Calculated properties

unsupported 3-cation-layer HfO2 (100) slab cleaved from the monoclinic P21/c phase, bare / HSE06 on r2SCAN+rVV10 geometries (remark: not checked against measurements; it may have no barrier to the lower form; only metastable; the k-mesh can miss a band edge) / electron affinity (EA) from the bulk conduction band minimum, higher-vacuum-level face 3.18 eV / EA (bulk band edge, lower-vacuum-level surface) 1.98 eV
OH-terminated α-Al2O3(0001) with a bridging-OH coverage of 15.3 per nm², reaction O-H* + RuCp2 → O-Ru(C5H5)* + CpH (first ligand exchange), 1.37 nm² cell / rev-vdW-DF2//r2SCAN+rVV10 (remark: not checked against measurements; includes a rearrangement after desorption) / desorption energy of the gas-phase product -0.84 eV
wet-etch step in which HF in water breaks the Nb-O bond of the Nb2O5 cluster model NbO(OH)2-ONbO(OH)2, 3 further explicit waters, etchant at 1 mol/L, a path on which the metal first binds the new group / ωB97M-V/SMD//B3LYP-D4 (remark: this method missed its lab check; a lower path may exist; the metal has fewer neighbors than in many solids, so may react far more easily than its film; the metal may hold too few waters; ωB97M-V's barriers on metals are below measured ones; forms with a further bridge, which can be much lower, were left out) / ΔG‡(25 °C, largest rise from reactants or any earlier minimum, incl. off-path) 74.5 kJ/mol / base-10 logarithm of the per-bond Eyring rate in s⁻¹ at 25 °C and an etchant concentration of 1 mol L⁻¹ -0.3
clean NiSi(010) surface (indexed in Pnma with b as the shortest axis), Cl atom (in Cl2HSi; bonded to Si) of reacted SiHCl3 (split into Cl2HSi (on Ni and Si) and Cl (on Si)), coverage 0.89 per nm² / PBEsol ΔSCF on r2SCAN+rVV10 geometries (remark: its lab check passed, but had no case like this; the thin slab distorts; the surface is metastable, as it has a lower form; other products may be lower) / Cl 2p3/2 core-level binding energy relative to EF (calibrated against one experimental peak) 199.48 eV
Si(100) (2×1) reconstructed surface with every dimer atom capped by one H, reaction Ru(C6H6)(chd) → RuC12H14(H)* (in which its Ru-C bond parts, with what it took from the surface in brackets; Ru(C6H6)(chd) = (benzene)(1,3-cyclohexadiene)ruthenium), 1.18 nm² cell / HSE06-D3(BJ)//r2SCAN+rVV10 (remark: not checked against measurements) / reaction energy to the adsorbed products, relative to the separated reactants -0.62 eV
gas-phase dipolar dissociation e⁻ + HfF4(NH3) → HfF4⁻ + NH3⁺ + e⁻ / ωB97M-V//ωB97X-D3(BJ) (remark: not checked against measurements) / minimum energy thermochemically required for the reaction at 0 K 10.76 eV
gas-phase reaction [AlMe2Br]2 → 2 AlMe2Br / CCSD(T)//PBE0-D3(BJ) / reaction enthalpy for dissociation at 298 K 121.1 kJ/mol
HfCoAs (Pnma), r2SCAN structure, axes b < a < c / r2SCAN + Boltzmann transport with a constant mean free path (remark: this method missed its lab check; its Fermi surface is small, so slight doping could change this greatly; the bands' parts of the mean Hall coefficient nearly cancel, so unequal scattering could change even its sign) / 295 K ordinary Hall coeff. (low field, B along a, − for electrons, + for holes) -247 ×10⁻¹⁰ m³/C / ordinary Hall effect (OHE) coefficient in a weak b-axis magnetic field at 295 K (negative for electrons) -2.88 ×10⁻¹⁰ m³/C / normal Hall coefficient at 295 K in a weak magnetic field parallel to c (negative for n-type conduction) 182 ×10⁻¹⁰ m³/C / low-field ordinary Hall constant at 295 K, averaged over field directions (positive if hole-like) -22.7 ×10⁻¹⁰ m³/C
gas-phase dissociative electron attachment e⁻ + MgEt(NH2) → MgEt⁻ + NH2 / PBE0-D3(BJ)//ωB97X-D3(BJ) (remark: not checked against measurements) / minimum energy thermochemically required for the reaction at 0 K 2.55 eV
gas-phase conversion of Ir(acac)(cod) to IrH(SiH3)(acac)(cod) via oxidative addition of SiH4, acac: acetylacetonate, cod: 1,5-cyclooctadiene / ωB97M-V//ωB97X-D3(BJ) (remark: this method missed its lab check on activation energies) / enthalpy of the singlet transition state relative to the separated reactants at 298 K 23.4 kJ/mol
Ni(dmap) adsorbed on Ni-terminated δ-Ni2Si(100) (axes b < a < c), dmap: 1-dimethylamino-2-propoxide / rev-vdW-DF2 / shortest adsorbate-to-substrate Ni–Si bond distance 2.34 Å / nearest-neighbour distance from adsorbate Ni to surface Ni 2.41 Å / shortest adsorbate-to-substrate O–Si bond distance 1.77 Å / shortest adsorbate-to-substrate O–Ni bond distance 2.12 Å / d_max(C-C) within the adsorbate 1.53 Å / r(C–O) within the adsorbate 1.45 Å
amorphous InGaZnO4 with a low mass density of 5.53 g cm⁻³, O atom (bonded to 2 Ga and 1 Zn at 1.89 to 1.97 Å), defect-free, quenched sample 7 / r²SCAN (remark: such values missed their lab check; a learned potential made the glass) / ¹⁷O C_Q 5.07 MHz / η (EFG) 0.60
S replacing Al at the coincidence heterointerface of RuAl(110) and the Ti-terminated (111) face of TiN, one solute atom per 1.64 nm², matched at 13:21 surface cells, rotated by 11.3°, TiN strained by 1.7% and -1.2% / GGA-PBEsol (remark: the same calculation in r2SCAN missed its lab check; an idealized interface, with no sites tried inside the TiN; the conductor would break within itself first) / Rice-Wang ΔW_sep per solute, solute retained on the cleaved RuAl surface (< 0 embrittling) -0.14 eV
reaction Al(acac)(CH3)* → Al(acac)* + CH3* on Cu(111), acac: acetylacetonate / optB88-vdW//rev-vdW-DF2 (remark: this method puts whole depositions too far uphill) / ΔrE for separately adsorbed species 0.94 eV
clean (001) face of TiSi2 in the C54 structure, surface Ti atom (bonded to 8 Si, and to N of the adsorbate; level with the adsorbate-free surface's top heavy atom) beside intact adsorbed N2H4, coverage 0.64 per nm² / RPBE ΔSCF on r2SCAN+rVV10 geometries (remark: its lab check passed, but had no case like this; the thin slab distorts; the surface is metastable, as it has a lower form) / Ti 2p3/2 BE shift from the substrate signal 0.58 eV
zirconium trialuminide (Pm-3m, #221), randomly distributed Zr vacancies, 5.8 per 100 lattice sites, or 23% of the Zr sites / GGA-PBEsol / DOS at EF 0.33 states/(eV atom)